Computed values

At the r2SCAN+rVV10//rev-vdW-DF2 level, the Co(CO)(NO)* fragmentation step giving Co(NO)* + CO* on an Co(0001) slab (remark: the same calculation in rev-vdW-DF2 missed its lab check; a ligand is bound by another atom than usual; the top lies below the separated reactants or products) shows a forward barrier E_a,fwd, referenced to the adsorbed reactant of 0.17 eV. According to rev-vdW-DF2, the reaction Ti(CH3)(Cp)* → Ti(CH3)* + (Cp)* on Al-terminated Al3Ti(110) (remark: this method missed its lab check; the saddle has no imaginary mode on a rigid slab; a much lower path may exist; DFT didn't follow the whole path) has a forward barrier E_a,fwd, referenced to the adsorbed reactant of 1.83 eV.